Simulation summary

PBEsol run on IrPdSi2 (iridium palladium silicide) (Pmn21), (100) slab, 5.2 Å slab finished: N(E) within ~0.4 eV of EF = 0.385 states/eV per atom
PBE run on ordered NbMo0.5W1.5 (P3m1) finished: N(E) within ~0.4 eV of EF = 0.518 states/eV per atom, mixing enthalpy with respect to P-3m1 NbMo2 and P-3m1 NbW2 = -0.072 meV atom⁻¹
PBEsol run on KCu4S3 (potassium copper sulfide) (P4/mmm), I at the S position (4-fold site), site fraction 1/12 finished: N(E) within ~0.4 eV of EF = 0.407 states/eV per atom
PBEsol run on Pb3C2Ge (P3m1) finished: N(E) within ~0.4 eV of EF = 0.247 states/eV per atom
r²SCAN+rVV10 run on Ta2PdS6 (tantalum palladium sulfide) (C2/m), neutral S vacancy (site 1 of 3), supercell size: 27 atoms finished: N(E) within ~0.4 eV of EF = 0.241 states/eV per atom
PBEsol run on Co2P (I4/mmm), under +1.5% of biaxial strain in the (001) plane finished: N(E) within ~0.4 eV of EF = 0.626 states/eV per atom
PBEsol run on Nb4C3Si (P63/mmc), Sb substituting for Si, 16.7% Sb finished: N(E) within ~0.4 eV of EF = 0.428 states/eV per atom
PBEsol run on IrS2 (Pa-3) finished: N(E) within ~0.4 eV of EF = 0.665 states/eV per atom
PBE+D3(BJ) run on KAu4SnGe (potassium gold tin germanide) (Ima2) finished: N(E) within ~0.4 eV of EF = 0.331 states/eV per atom
PBE run on HfTi3Si8 (Amm2) finished: N(E) within ~0.4 eV of EF = 0.288 states/eV per atom
LDA run on MoGeSi (I4mm), neutral C interstitial, supercell size: 27 atoms finished: N(E) within ~0.4 eV of EF = 0.242 states/eV per atom
vdW-DF run on intermetallic MnFeNi6 (P4/mmm), ε_biaxial = -2%, strain plane (001) finished: N(E) within ~0.4 eV of EF = 0.863 states/eV per atom, near-EF spin polarization = -33.91 %, maximum local spin moment = 3.379 μB
PBEsol run on Pt2Si3 (P63/mmc) finished: N(E) within ~0.4 eV of EF = 0.265 states/eV per atom
PBEsol run on Re2MoO9 (rhenium molybdenum oxide) (Cmmm) (remark: doubtful) finished: N(E) within ~0.4 eV of EF = 0.293 states/eV per atom
r2SCAN run on TaNb3C2N2 (Pm) finished: N(E) within ~0.4 eV of EF = 0.465 states/eV per atom
vdW-DF-cx run on TaNbN2 (P-6) finished: N(E) within ~0.4 eV of EF = 0.131 states/eV per atom